DFT results

At the hybrid DFT (HSE06) level, Sn8Ge3Si5 (Pm, monoclinic) shows an average DOS within approximately ±0.4 eV of the Fermi level of 0.052 states/eV per atom.
At the DFT-PBEsol level, a neutral La vacancy (next to 9 Te) in La4BiTe7 (P-4m2, tetragonal) (24 atoms per supercell) shows an average DOS within approximately ±0.4 eV of the Fermi level of 0.391 states/eV per atom.
According to vdW-DF2, a neutral Mg vacancy (next to 10 Mg and 2 Nb) in Mg14NbBi (P-6m2, hexagonal) (48 atoms per supercell) has an average DOS within approximately ±0.4 eV of the Fermi level of 0.502 states/eV per atom.
At the DFT-PBEsol level, a neutral C vacancy (site 3 of 8) in TaSiC2 (R3m, rhombohedral) (48 atoms per supercell) shows an average DOS within approximately ±0.4 eV of the Fermi level of 0.319 states/eV per atom.
At the DFT (r2SCAN) level, Zr on the Ti site in TiRh5 (Cmmm, orthorhombic) (1-in-6 replacement) shows an average DOS within approximately ±0.4 eV of the Fermi level of 0.988 states/eV per atom.
According to DFT-PBEsol, Os substituting for Fe (site 3 of 5) in Fe10O11 (P-1) (1 in 20) (remark: not the ground state) has an average DOS within approximately ±0.4 eV of the Fermi level of 0.650 states/eV per atom, a near-EF spin polarization of -53.37 %, a total magnetic moment per cell of 79.61 μB and a maximum site-projected spin moment of 3.611 μB.
At the optB86b-vdW level, neutral La on the Rh site in La5Rh2Ge (Fmmm, orthorhombic) (32 atoms per supercell) shows an average DOS within approximately ±0.4 eV of the Fermi level of 1.026 states/eV per atom.
According to DFT-PBEsol, a neutral Ti vacancy (site 4 of 4) in Ti3Se5 (P-1, triclinic) (32 atoms per supercell) has an average DOS within approximately ±0.4 eV of the Fermi level of 0.501 states/eV per atom.